- Sn3Ir2Te3 (R-3): HSE theoretical electronic band gap 0.60 eV
- Cl3CsTi (Imm2, orthorhombic): r²SCAN ΔEf -2.06 eV/atom; vs measured: Cl3CsTi (P63/mmc): formation enthalpy -245.7 kcal/mol
- BCNiTi (P4/nmm, tetragonal): r²SCAN ΔEf -0.54 eV/atom
- HfI4Li (P-1, triclinic): r2SCAN+rVV10 mass fraction released as I in the first step 54.9 %
- ClInO3Te (P21/c, monoclinic): an optimally tuned hybrid (PBE-based, with a spin-orbit correction) theoretical difference between the minimum direct gap and the fundamental gap with the optimally tuned hybrid functional 0.07 eV
- Cl6Fe2LiNa (Pmn21, orthorhombic): r²SCAN largest altermagnetic band splitting 0.00 eV, average altermagnetic (AM) splitting of opposite-spin bands 0.001 eV, altermagnetic (AM) stabilisation energy ΔE = min(E_non-AM) − min(EAM) 8.0 meV per magnetic atom
- As2BaIrPd (I4/mmm, tetragonal): r²SCAN ΔEf -0.79 eV/atom
- CaCsF6Y (F-43m, cubic): r²SCAN theoretical smallest direct band-gap energy Eg,dir 8.01 eV
- layered antiperovskite I2Na4O: GGA-PBE mass density 3.36 g/cm³, decomposition energy (negative if stable) -14 meV atom⁻¹, cohesive energy 2.72 eV/atom
- F6KNb (R3m, rhombohedral): GGA-PBE total magnetic moment per atom 0.00 μB per atom
- RbLiS (P4/nmm): HSE06, on r2SCAN's cells pressure coefficient of the HSE06 band gap 182.3 meV per GPa
- AsF6NS2 (C2/m, monoclinic): r2SCAN+D4 mass density 2.86 g/cm³, decomposition energy (negative if stable) 65 meV atom⁻¹; vs measured: density 2.66 g/cm³ (monoclinic, single crystal, 293 K, X-ray density, X-ray diffraction)
- PbSe (P4/nmm, tetragonal): r²SCAN ΔEf -0.51 eV/atom; vs measured: PbSe (Fm-3m): formation enthalpy -102.9 kJ/mol (298 K)
- As7Li8O40V9 (Pm, monoclinic): r2SCAN+U mass density 3.61 g/cm³, decomposition energy (negative if stable) 32 meV atom⁻¹
- Cs2CaVI6 (Fm-3m): GGA-PBE theoretical electronic band gap 1.01 eV
- AsGaTeZn (Cc, monoclinic): r2SCAN+rVV10 ΔEf -0.43 eV/atom